Simulation summary

ordered Hf₀.₇₅Ti₀.₂₅Te₂, As dopant on a Te site (AsTe) (next to 3 Hf) in a sheet, 1 out of 24 | r²SCAN | substitution energy E_sub: 0.76 eV
SeZn₄Zr₃ [#140], In dopant on a Zn site (InZn), 1 out of 16 | LDA (remark: doubtful: it includes the strain energy of another functional's geometry) | substitution energy E_sub: 0.36 eV
CdHgS2 [P3m1], Bi substituting for S (next to 4 Cd), 1 in 16 | r²SCAN+D3(BJ)-ATM | substitution energy E_sub: 3.22 eV
Ga₂S₂Te [#109], Sb dopant on a Te site (SbTe), 1 out of 8 | MACE-MPA-0 (machine-learned potential) | substitution energy E_sub: 1.24 eV